Task: estimate the DFT-PBEsol result for Co2Ni5Pd in Pm.
Answer: calculated electronic band gap 0.00 eV

Task: estimate the HISS+SOC result for a (010) slab of Ag<sub>2</sub>TeS<sub>3</sub> in Cc (film thickness 11.4 Å).
Answer: calculated minimum direct band gap 2.953 eV

Task: estimate the rev-vdW-DF2 result for a neutral vacancy on the Hf sublattice (VHf) (next to 6 Te) in HfZrSe<sub>2</sub>Te<sub>2</sub> in P3m1 (supercell size: 48 atoms) (remark: doubtful: the cell, or its vacuum, may be too small for this result).
Answer: mean density of states in a window of roughly ±0.4 eV centred on E<sub>F</sub> 0.304 states/eV per atom

Task: estimate the DFT-r2SCAN result for Na3CrSiCO7 in P21/m.
Answer: compression modulus 83 GPa